Mn-Ni compound MnNi₈ (space group I4/mmm, No. 139), double counting: fixed, bands: r2scan, kelvin: 600 by r²SCAN+DMFT at 600 K with a fixed double counting, paramagnetic, with an assumed rate for phonons → DMFT-calculated specific electrical resistance at 600 K 35 micro-ohm cm
Hf-Mn-Co-Al compound HfMnCo₄Al₂ (space group P4/mmm, No. 123), double counting: fixed, bands: r2scan, kelvin: 600 by r²SCAN+DMFT at 600 K with a fixed double counting, paramagnetic, with an assumed rate for phonons (remark: with mostly assumed scattering) → DMFT-calculated specific electrical resistance at 600 K 179 micro-ohm cm, paramagnetic DMFT Seebeck coefficient at 600 K -23 uV/K
Dy₄VMn₃BeB₁₅ (space group Pm, No. 6), double counting: fixed, bands: r2scan, kelvin: 600 by r²SCAN+DMFT at 600 K with a fixed double counting, paramagnetic, with an assumed rate for phonons → DMFT-calculated specific electrical resistance at 600 K 446 micro-ohm cm
Mn-Fe compound MnFe₃ (space group Fm-3m, No. 225), double counting: fixed, bands: r2scan, kelvin: 600 by r²SCAN+DMFT at 600 K with a fixed double counting, paramagnetic, with an assumed rate for phonons → DMFT-calculated specific electrical resistance at 600 K 84 micro-ohm cm, thermoelectric power calculated within DMFT at 600 K -2 uV/K
potassium vanadium oxide (KV₄O₈) (space group I4/m, No. 87), double counting: following, bands: r2scan, kelvin: 600 by r²SCAN+DMFT at 600 K, paramagnetic, with an assumed rate for phonons → DMFT-calculated specific electrical resistance at 600 K 724 micro-ohm cm
Mn-Ni-Al compound MnNi₂Al₃ (space group P4/mmm, No. 123) by r²SCAN+DMFT at 600 K with a fixed double counting, paramagnetic, with an assumed rate for phonons → DMFT-calculated specific electrical resistance at 600 K 83 micro-ohm cm, thermoelectric power calculated within DMFT at 600 K -5 uV/K
manganese iron hydride (Mn₅Fe₂H₁₃) (space group P-1, No. 2) by r²SCAN+DMFT at 600 K with a fixed double counting, paramagnetic, with an assumed rate for phonons → DMFT-calculated specific electrical resistance at 600 K 1041 micro-ohm cm
vanadium manganese iron silicide (V₃Mn₁₅Fe₃Si₇) (space group R3, No. 146), double counting: fixed, bands: r2scan, kelvin: 600 by r²SCAN+DMFT at 600 K with a fixed double counting, paramagnetic, with an assumed rate for phonons (remark: with mostly assumed scattering) → DMFT-calculated specific electrical resistance at 600 K 164 micro-ohm cm, thermoelectric power calculated within DMFT at 600 K 40 uV/K
Co-Pd-Ag compound CoPd₂Ag (space group P-6m2, No. 187), double counting: fixed, bands: r2scan, kelvin: 600 by r²SCAN+DMFT at 600 K with a fixed double counting, paramagnetic, with an assumed rate for phonons → DMFT-calculated specific electrical resistance at 600 K 65 micro-ohm cm, thermoelectric power calculated within DMFT at 600 K -23 uV/K
NiIrO4 (space group Cmmm) by r²SCAN+DMFT at 600 K, paramagnetic, with an assumed rate for phonons (remark: with mostly assumed scattering) → DMFT-calculated specific electrical resistance at 600 K 218 micro-ohm cm
bismuth ruthenium iridium oxide (Bi₄Ru₃IrO₁₄) (space group R-3m, No. 166), double counting: following, bands: r2scan, kelvin: 600 by r²SCAN+DMFT at 600 K, paramagnetic, with an assumed rate for phonons (remark: with mostly assumed scattering) → DMFT-calculated specific electrical resistance at 600 K 142 micro-ohm cm
FeCoAl (space group P3m1) by r²SCAN+DMFT at 600 K with a fixed double counting, paramagnetic, with an assumed rate for phonons → DMFT-calculated specific electrical resistance at 600 K 243 micro-ohm cm, thermoelectric power calculated within DMFT at 600 K -16 uV/K